V_P near the HfO₂/InP(001) interface with In termination, 2.0 Å into the InP from interface 2, the lower cation-terminated (001) face of InP against HfO2, at a site bonded to 4 In by HISS (remark: one site in one model; a metastable level in HSE06; the defect moves or rebonds away from this site; not converged with the cell's size; the same calculation in HSE06 missed its lab check) → Fermi level position above the InP VBM where the stable charge state changes between -2 and -3 1.68 eV
P vacancy with added F near the interface of Al₂O₃ on In-terminated InP(001), 2.0 Å beneath interface 1 in InP, upper cation-terminated (001) InP–Al₂O₃ interface by TASK (remark: one site in one model; one charge is only metastable; includes a wider rearrangement of the stack; its depth differs with its charge; the same calculation in HSE06 missed its lab check) → Fermi level position above the InP VBM where the stable charge state changes between +1 and 0 -0.32 eV